Calculated properties

Ni(PF3)4 on Al/Ni-terminated NiAl(110) by rev-vdW-DF2 (remark: this method missed its lab check) → energy of adsorption (negative = exothermic) -0.45 eV, ΔEf [Ni(s), HF(g), PH3(g), H2(g) reference] -7.96 eV
SiI3CH2CHCH2 on the Si-terminated IrSi(011) surface (axes b < a < c) by RPBE//rev-vdW-DF2 (remark: the same calculation in rev-vdW-DF2 missed its lab check) → energy of adsorption (negative = exothermic) 0.17 eV, formation energy relative to CH4(g), SiH4(g), HI(g) and H2(g) 1.65 eV
HF on amorphous Si3N4 bearing F and NH at 4.3 and 4.3 per nm², respectively, non-dissociative adsorption, θ = 0.86 nm⁻² by rev-vdW-DF2//r2SCAN+rVV10 (remark: not checked against measurements; one small patch, and a learned potential made the glass; the surface is metastable, as it has a lower form) → adsorption energy, defined as E(adsorbate/surface) − E(surface) − E(free adsorbate) -0.56 eV
SiH3Cl adsorbate on Mo(321) by rev-vdW-DF2 (remark: this method missed its lab check; some starts fell apart, so it may be short-lived) → energy of adsorption (negative = exothermic) -2.28 eV, formation energy relative to SiH4(g), HCl(g) and H2(g) -3.04 eV
H2O on O-terminated TiN(111), with 1 ML O in the next-layer N sites and 1/3 of the O atoms capped by H, non-dissociative adsorption, θ = 1.08 nm⁻² by rev-vdW-DF2 (remark: not checked against measurements; an idealized termination) → adsorption energy, defined as E(adsorbate/surface) − E(surface) − E(free adsorbate) -0.60 eV
HfCp2Me2 adsorbed on α-cristobalite SiO2(101) with 4.9 single silanols per nm², non-dissociative adsorption, θ = 0.61 nm⁻² by HSE06-D3//r2SCAN+rVV10 (remark: the same calculation in r2SCAN+rVV10 missed its lab check) → adsorption energy, defined as E(adsorbate/surface) − E(surface) − E(free adsorbate) -0.94 eV
RuCp2 adsorbed on bare α-Al2O3(0001), non-dissociative adsorption, θ = 0.73 nm⁻² by r2SCAN+rVV10 (remark: not checked against measurements) → adsorption energy, defined as E(adsorbate/surface) − E(surface) − E(free adsorbate) -1.36 eV
AlMe3 adsorbed on 4H-SiC(0001), with one H on each top Si atom, non-dissociative adsorption, θ = 1.02 nm⁻² by RPA+rSE@PBEsol//r2SCAN+rVV10 (remark: not checked against measurements; counts from the monomer, though the vapour can be largely dimers) → adsorption energy, defined as E(adsorbate/surface) − E(surface) − E(free adsorbate) -0.34 eV
TiI4 adsorbed on bare Co(0001), coverage 1.19 per nm², intact by r2SCAN+rVV10 (remark: this method missed its lab check; partly dissociated, with a bond stretched by over 18%) → adsorption energy, defined as E(adsorbate/surface) − E(surface) − E(free adsorbate) -4.86 eV
C2H4 adsorbed on Si(100)-(2×1), with one H on each dimer atom, coverage 0.85 per nm², intact by ωB97M-V//r2SCAN+rVV10 (remark: not checked against measurements; at best metastable, as a reacted form is lower in r2SCAN+rVV10) → adsorption energy, defined as E(adsorbate/surface) − E(surface) − E(free adsorbate) -0.19 eV
NO adsorbate on the Si termination of hexagonal MoSi2(10-11) by optB88-vdW//rev-vdW-DF2 (remark: the same calculation in rev-vdW-DF2 missed its lab check; some starts fell apart, so it may be short-lived) → energy of adsorption (negative = exothermic) -2.54 eV, formation energy relative to NH3(g), H2O(g) and H2(g) 1.55 eV
SiCl2F2 on the Si-terminated (021) facet of TiSi2 in the C49 structure (axis convention a < c < b) by optB88-vdW//rev-vdW-DF2 (remark: the same calculation in rev-vdW-DF2 missed its lab check) → energy of adsorption (negative = exothermic) -0.39 eV, formation energy relative to HF(g), SiH4(g), HCl(g) and H2(g) -4.67 eV
H2O adsorbed on the Rh(111) surface precovered with 7.0 × 10^14 Cl atoms/cm², supercell area of 1.01 nm² by RPBE//rev-vdW-DF2 (remark: the same calculation in rev-vdW-DF2 missed its lab check on clean surfaces) → energy of adsorption (negative = exothermic) -0.08 eV, ΔΔE_ads vs. clean surface (positive = weaker binding) 0.00 eV
Ru(EtCp)2 adsorbed on amorphous HfO2 with 6.7 OH per nm², non-dissociative adsorption, θ = 0.84 nm⁻² by RPBE-D3//r2SCAN+rVV10 (remark: not checked against measurements; one small patch, and a learned potential made the glass) → adsorption energy, defined as E(adsorbate/surface) − E(surface) − E(free adsorbate) -1.44 eV
HN(CH3)2* on Si-terminated TaSi2(10-12) by optB88-vdW//rev-vdW-DF2 (remark: the same calculation in rev-vdW-DF2 missed its lab check) → energy of adsorption (negative = exothermic) -1.21 eV, formation energy relative to CH4(g), NH3(g) and H2(g) 0.67 eV
one more PF3 adsorbate on an Ir(111) slab preloaded with 2.9 PF3 per nm², supercell area of 1.03 nm² by rev-vdW-DF2 (remark: this method missed its lab check on clean surfaces) → energy of adsorption (negative = exothermic) -2.07 eV, ΔΔE_ads vs. clean surface (positive = weaker binding) -0.11 eV
adsorbed CH3 on Al3Sc(111) (mixed Al/Sc termination, Al precoverage 13.8 nm⁻²), supercell area of 1.16 nm² by RPBE//rev-vdW-DF2 (remark: the same calculation in rev-vdW-DF2 missed its lab check on clean surfaces) → energy of adsorption (negative = exothermic) -1.61 eV, ΔΔE_ads vs. clean surface (positive = weaker binding) 0.04 eV
SiF4 on Si/Ti-terminated Ti5Si3(0001) by optB88-vdW//rev-vdW-DF2 (remark: the same calculation in rev-vdW-DF2 missed its lab check; the program warned about an electronic state) → energy of adsorption (negative = exothermic) -1.49 eV, formation energy relative to HF(g), SiH4(g) and H2(g) -6.84 eV
CH3 adsorbed on Al-terminated θ-CuAl2(001) by optB88-vdW//rev-vdW-DF2 (remark: the same calculation in rev-vdW-DF2 missed its lab check) → energy of adsorption (negative = exothermic) -2.30 eV, formation energy (reference species: CH4(g), H2(g)) 0.12 eV
atomic H adsorbed on bare hexagonal La2O3(0001), adsorbate loading of 0.83 per nm² by r2SCAN+rVV10 (remark: not checked against measurements) → adsorption energy, defined as E(adsorbate/surface) − E(surface) − E(free adsorbate) -0.81 eV, Ead referenced to 0.5 H2 1.53 eV
NO adsorbed on a free sheet of graphene, coverage 0.77 per nm², intact by RPBE-D3//r2SCAN+rVV10 (remark: not checked against measurements) → adsorption energy, defined as E(adsorbate/surface) − E(surface) − E(free adsorbate) -0.12 eV
SiHF3 adsorbed on Si-terminated MnP-type RhSi(011) (axes b < a < c) by rev-vdW-DF2 (remark: this method missed its lab check) → energy of adsorption (negative = exothermic) -0.24 eV, formation energy relative to HF(g), SiH4(g) and H2(g) -4.15 eV
atomic Cl adsorbed on fluorinated bixbyite Y2O3(111), with 9.3 F per nm², adsorbate loading of 0.52 per nm² by RPBE-D3//r2SCAN+rVV10 (remark: not checked against measurements; a self-trapped state could be lower; the gap nearly closes, so it's sensitive to the cell and method; one of several forms of this termination) → adsorption energy, defined as E(adsorbate/surface) − E(surface) − E(free adsorbate) -1.15 eV, Ead referenced to 0.5 Cl2 0.14 eV
SiClI3 adsorbed on Si-terminated ZrSi2(021) (axes c < a < b) by RPBE//rev-vdW-DF2 (remark: the same calculation in rev-vdW-DF2 missed its lab check; some starts fell apart, so it may be short-lived) → energy of adsorption (negative = exothermic) 0.65 eV, formation energy relative to HCl(g), SiH4(g), HI(g) and H2(g) -1.75 eV